Calculated properties

According to r2SCAN, neutral antisite cobalt on the platinum sublattice (5-fold site) in Ca2CoPt3Si4 [P-4m2] (supercell of 30 atoms) (remark: doubtful) has a total spin moment per cell of 2.396 Bohr magnetons.

According to r2SCAN, neutral antisite barium on the strontium sublattice in BaSrZnAl [R3m] (supercell of 28 atoms) has a DOS near EF (about ±0.4 eV) of 0.909 states/eV per atom.

At the PBEsol level, tin replacing antimony in half-Heusler MgPdSb [F-43m] (doped with 12.5% tin) shows a DOS near EF (about ±0.4 eV) of 0.374 states/eV per atom.

According to PBEsol, the Pd2Au6Al(100) surface [C2/m] (film thickness 7.0 Å) has a γ_surf of 1.1 J/m².

According to PBEsol, a neutral barium vacancy in BaSrMg4 [F-43m] (24-atom cell, μi = μi(pure element)) (remark: doubtful) has a formation enthalpy of 1.9 eV.

According to HSE06, V5FeC2 [Pmn21] has a computed E_gap of 0.0 eV.

At the PBEsol level, a neutral arsenic vacancy (site 2 of 2) in La6As3TeSe2 [P-1] (supercell of 36 atoms) shows a DOS near EF (about ±0.4 eV) of 0.502 states/eV per atom.

According to r2SCAN, Ta3Fe8Sn [R3m] has a DOS near EF (about ±0.4 eV) of 0.743 states/eV per atom, a spin polarization near the Fermi level of 12.72 % and a highest spin magnetic moment among all atomic sites of 2.275 Bohr magnetons.

At the HSE06 level, the Ir2Cu3(10-11) surface [R-3m] (film thickness 4.6 Å) (remark: doubtful: it includes the strain energy of another functional's geometry) shows a γ_surf of 2.2 J/m².

According to DSH, yttrium replacing calcium (site 2 of 3) in Ca3Gd4O9 [R3] (sublattice concentration 1/6) has a computed max. energy gap near EF of 5.189 eV, a computed HOMO-LUMO gap of 0.224 eV, a total spin moment per cell of 57 Bohr magnetons and a highest spin magnetic moment among all atomic sites of 7.075 Bohr magnetons.

According to HISS, the Y3NiZn2Al3(10-10) surface [P-62m] (film thickness 6.0 Å) has a work function φ of 2.9 eV.

According to r2SCAN, a (0001) film of Ba (about 14 Å thick, with Eu for the outermost Ba) has a magnetic moment of 4.1 μ_B/atom.